Calculations on tetragonal CaAg$_5$P [P4/nmm] (compare: mixture) with RPBE against the same mixture yield an energy in RPBE above the mixture of its competing phases of 49 meV per atom.
With r2SCAN, we obtain for orthorhombic Ca$_4$Si$_3$O$_9$(OH)$_2$ [Ama2] a calculated band gap of 5.52 eV.
With optB86b-vdW, we obtain for monoclinic Al$_3$PS$_3$ [Pm] a calculated band gap of 1.90 eV.
With r2SCAN, we obtain for RhIrAl2 [P4/mmm] a spin polarisation of the current, negative for the minority spin of 0.0 %.
Calculations on rhombohedral Sr$_2$La$_2$N$_3$H [R-3m] with HSE06 yield a net magnetic moment of 0.00 μB/atom.
Calculations on GaC2N3 [Cmcm] with optB86b-vdW yield a net magnetic moment of 0.00 μB/atom.
With PBE, we obtain for hexagonal NaCaBi [P6$_3$/mmc] (temperature: 300, doping: 20) a conductivity mass with 10²⁰ electrons per cm³ at 300 K of 0.46 mₑ, a complexity factor with 10²⁰ electrons per cm³ at 300 K of 4.7, a peak power factor with electrons at 300 K for 10 fs along the best axis of 14.1 μW/(cm K²), a conductivity mass with 10²⁰ holes per cm³ at 300 K of 0.27 mₑ, a complexity factor with 10²⁰ holes per cm³ at 300 K of 2.5 and a peak power factor with holes at 300 K for 10 fs along the best axis of 11.5 μW/(cm K²).
Calculations on alpha-KBH$_4$ [F-43m] with r2SCAN yield a largest coupling of a longitudinal thickness vibration of 0.2 %, a largest longitudinal piezoelectric strain coefficient of 2.8 pC/N, a largest longitudinal piezoelectric stress coefficient of 0.05 C/m², a largest transverse coefficient e31,f of a clamped film of 0.05 C/m², a largest longitudinal piezoelectric voltage coefficient of 68.0 mV m/N and a largest harvesting figure e31,f²/ε of 0.1 GPa.